Calculated properties

| formula | symmetry | system | functional | remark | result | measured |
|---|---|---|---|---|---|---|
| TlGaO2 | Ima2, orthorhombic | (010) facet, 12.0 Å thin film | r2SCAN | - | calculated band gap 2.6 eV | - |
| Sc4P3N | Pm-3m | - | PBEsol | - | bulk modulus 115 GPa | - |
| fluorite-type PtSn2 | Fm-3m | (110) surface, 9.1 Å film | vdW-DF3-opt1 | doubtful: it includes the strain energy of another functional's geometry | surface energy 0.7 J/m² | - |
| ilmenite-type ZnGeO3 | R-3 | - | PBEsol | - | calculated band gap 2.3 eV | - |
| Ti8Nb | I4/mmm, tetragonal | (110) facet, 18.4 Å thin film | HSE06 | doubtful: it includes the strain energy of another functional's geometry | surface energy 1.9 J/m² | - |
| TaPtSe2Te2 | Pm, monoclinic | - | rev-vdW-DF2 | doubtful: the average over energy may be far from the value at the Fermi level itself, and can even change the other way | density of states within about 0.2 eV of the Fermi level 0.547 states/eV per atom | - |
| BaCu2Te2 | Pnma, orthorhombic | Se_Te defect (site 1 of 2), 1 out of 16 | HSE03 | - | calculated widest gap near the Fermi level 1.153 eV; calculated gap between filled and empty levels 1.153 eV | - |
| Cs2MgCrH6 | P-3m1, trigonal | Cs_i[0] defect, pure-element reservoirs, 30-atom supercell | revTPSS | doubtful: it includes the strain energy of another functional's geometry | formation energy 2.4 eV | - |
| CaF2 | Fm-3m, cubic | O_F defect, 6.25% O doping | HSE06 | - | calculated widest gap near the Fermi level 4.381 eV; calculated gap between filled and empty levels 3.496 eV; net spin moment of the cell 1 μB; largest spin moment on one atom 0.894 μB | undoped CaF2 (Fm-3m): band gap 12.5 eV |
| Sr3Ca15Bi2Te16 | P1, triclinic | small pair separation | HSE06 | - | calculated widest gap near the Fermi level 1.220 eV; calculated gap between filled and empty levels 1.220 eV | - |
| HfSe3 | P2_1/m, monoclinic | In_Se defect (site 2 of 3), 1 out of 24 | r2SCAN+D3(BJ)-ATM | doubtful | substitution energy 0.4 eV | - |
| K2NaGaAs2 | - | (010) thin film, ca. 7 Å thick, outermost potassium exchanged for rubidium | vdW-DF-cx | - | electron affinity 0.3 eV | - |
| Y6NiSb2 | P-62m, hexagonal | - | PBEsol | - | lattice constant a 8.205 Å; lattice constant c 3.989 Å | - |
| Na4SnSe4 | P-42_1c, tetragonal | - | PET-MAD-S 1.6 (machine-learned potential) | - | volume 27 Å³ per atom | - |
| La3Mn2N5 | Immm, orthorhombic | - | LDA | not the ground state | density of states within about 0.2 eV of the Fermi level 0.500 states/eV per atom; spin polarisation near the Fermi level 45.22 %; largest spin moment on one atom 2.204 μB | - |
| MgSc6SnN8 | P-42m | Bi substituting for Sn, 1 in 4 | r2SCAN | - | substitution energy 2.5 eV | - |
| Pt2CuAl | I4/mmm, tetragonal | Pt_Cu[0] defect, 32-atom supercell | r2SCAN | - | mean outward shift of the defect site's first shell of neighbours 0.034 Å; largest shift of a host atom 0.084 Å | - |
| Co8Pd | I4/mmm, tetragonal | Pd_Co[0] defect (next to 11 Co and 1 Pd), 27-atom supercell | r2SCAN | - | density of states within about 0.4 eV of the Fermi level 0.803 states/eV per atom; spin polarisation near the Fermi level -70.04 %; largest spin moment on one atom 1.988 μB | - |
| HfZrTa2Te8 | P-3m1, trigonal | I_Te defect (site 1 of 4), 1 out of 24 | PET-MAD-S 1.6 (machine-learned potential) | doubtful: it includes the strain energy of another functional's geometry | substitution energy -0.5 eV | - |
| L12 Pt3Ag | Pm-3m | (311) surface, 5.9 Å film | HSEsol | doubtful: it includes the strain energy of another functional's geometry | surface energy 2.0 J/m² | - |
| Ge3Si | Cmcm, orthorhombic | Ga_Ge defect (next to 4 Ge), 1 out of 24 | r2SCAN | - | lattice constant a 7.946 Å; lattice constant b 11.24 Å; lattice constant c 3.954 Å; mean distance from the doped site to its 4 nearest neighbours 2.417 Å; change in volume per atom 0.060 % | - |
| Ge2Si2C | Imm2, orthorhombic | - | SevenNet-l3i5 (machine-learned potential) | doubtful: it relaxed to a cell whose proportions differ from the given one's by over 8% | lowest optical phonon at the zone centre (negative if imaginary) 66.89 cm⁻¹ | - |
| Ta6VC7 | R-3m, rhombohedral | - | AM05 | - | density of states within about 0.4 eV of the Fermi level 0.357 states/eV per atom | - |
| ZrGeO4 | I4_1/a, tetragonal | Se_Ge defect, 1 out of 4 | r2SCAN | - | substitution energy 5.0 eV | - |